Computed values

When monoclinic CuTa$_{2}$W$_{2}$ in C2/m, No. 12 is calculated with HSE03+SOC, the calculated energy gap is 0.0 eV.
We ran r2SCAN on tetragonal ordered AlP$_{0.75}$As$_{0.25}$ in P$\bar{4}$m2, No. 115 ((001) in-plane biaxial strain of +2%) (remark: without LO-TO splitting) and found that its maximum zone-center phonon frequency (no LO-TO splitting) is 453 cm-1.
We ran HSE06 on Zr2As in I4/mmm (+2% uniaxial strain along [001], other dimensions held) (remark: without LO-TO splitting) and found that its maximum zone-center phonon frequency (no LO-TO splitting) is 306 cm-1.
When triclinic AgCdLiSe$_{3}$SiTe in P1, No. 1 is calculated with HSE06, the maximum phonon frequency at Γ (simulation cell) is 423.0 cm-1 and the E$_{mix}$ (ref. Ag$_{2}$CdSiSe$_{3}$Te and Li$_{2}$CdSiSe$_{3}$Te, both Cm) is -2.720 meV atom⁻¹.
When cubic GaPd$_{2}$Y in Fm$\bar{3}$m, No. 225 is calculated with BLYP, the volume per atom is 19 Å3/atom.
When MgZrIrIn in F-43m (+3% biaxial strain in the (001) plane, other dimensions held) is calculated with r2SCAN, the E(ε) − E(0) is 27.42 meV atom⁻¹ and the average in-plane stress (tensile positive) is 7.636 GPa.
When chalcopyrite GeP$_{2}$Zn in I$\bar{4}$2d, No. 122 ((001) in-plane biaxial strain of -0.5%) is calculated with r2SCAN, the cell length a is 5.420 Å, the lattice constant c is 10.78 Å, the mass density is 4.196 g/cm^3, the nearest-neighbor distance averaged over all atoms is 2.336 Å, the shortest Zn–neighbor distance in the first coordination shell is 2.354 Å and the longest center-to-vertex distance in the Zn coordination polyhedron is 2.354 Å. When unstrained GeP2Zn (I-42d) is measured, a = 5.465 Å. When unstrained GeP2Zn (chalcopyrite, I-42d) is measured, the density is 4.17 g/cm³.
We ran PBEsol on CsNaMgSe2 in I-4m2 and found that its softest optical mode frequency at q = 0 (negative if unstable) is 42.42 cm-1, its relative permittivity ε$_{r}$ (electronic contribution, averaged over directions) is 4.425, its energy at which optical absorption first reaches 10 per micrometre is 3.333 eV, its reflectivity R(λ = 589 nm) is 17.91 %, its refractive index n (λ = 589 nm) is 2.468 and its 589 nm extinction coefficient is 0.004.
We ran rev-vdW-DF2 on rhombohedral Al$_{3}$BSb$_{4}$ in R3m, No. 160 and found that its calculated energy gap is 0.0 eV.
We ran HSE06 on tetragonal SnTa$_{2}$ in I4/mmm, No. 139 and found that its volume per atom is 19 Å3/atom.
We ran SevenNet-0 (machine-learned potential) on cubic La$_{3}$OSn in Pm$\bar{3}$m, No. 221 ((001) in-plane biaxial strain of +0.8%) and found that its softest optical mode frequency at q = 0 (negative if unstable) is 35.81 cm-1.
We ran PBEsol+D3(BJ) on hexagonal CdPRb in P6$_{3}$/mmc, No. 194 (using the KCdP cell parameters) and found that its softest optical mode frequency at q = 0 (negative if unstable) is 63.53 cm-1.
When triclinic CdHg$_{3}$O$_{6}$Zn$_{2}$ in P1, No. 1 is calculated with r2SCAN, the G$_{Hill}$ is 12.58 GPa, the aggregate Young's modulus Y (VRH) is 36.16 GPa, the maximum phonon frequency at Γ (simulation cell) is 519.5 cm-1, the ν$_{VRH}$ is 0.437, the longitudinal sound speed in the polycrystalline material is 3.621 km/s and the transverse acoustic velocity v$_{T}$ in polycrystalline form is 1.209 km/s.
When trigonal O$_{6}$Sn$_{2}$Zr in P$\bar{3}$1m, No. 162 is calculated with LDA, the volume per atom is 12 Å3/atom.
We ran AM05 on Sn3Ge3Se2Te4 in Cm and found that its formation energy from the elements is -0.2 eV atom⁻¹.
When monoclinic P$_{2}$Pd in C2/c, No. 15 ([001] axis strained by -2.4%, remaining dimensions unchanged) is calculated with PBEsol, the E(ε) − E(0) is 11.41 meV atom⁻¹ and the stress along the uniaxial loading direction (positive for tension) is -9.457 GPa.
When PbO in Pnma is calculated with rVV10 (remark: without LO-TO splitting), the maximum zone-center phonon frequency (no LO-TO splitting) is 470 cm-1.
When monoclinic BNaO$_{2}$ in Cc, No. 9 is calculated with PBEsol, the static dielectric constant κ is 4.
We ran SevenNet-l3i5 (machine-learned potential) on tetragonal Ag$_{2}$CuW in P4/mmm, No. 123 and found that its formation energy from the elements is 0.4 eV atom⁻¹.
We ran mBEEF on orthorhombic HfO$_{8}$SiSn$_{2}$ in Imm2, No. 44 and found that its electron effective mass m* is 0.31 mₑ.
We ran MACE-MPA-0 (machine-learned potential) on monoclinic As$_{4}$Nb$_{3}$O$_{4}$Ta in Cm, No. 8 and found that its bulk modulus is 71 GPa.
We ran r2SCAN on monoclinic CdHgSe$_{2}$Te$_{4}$Zn$_{4}$ in C2, No. 5 and found that its electron effective mass m* is 0.09 mₑ.
When LiRhF6 in R-3 is calculated with PBEsol, the total magnetic moment per atom is 0.2 μB per atom.
We ran LDA on trigonal CdKLiS$_{2}$ in P3m1, No. 156 and found that its formation energy from the elements is -1.1 eV atom⁻¹.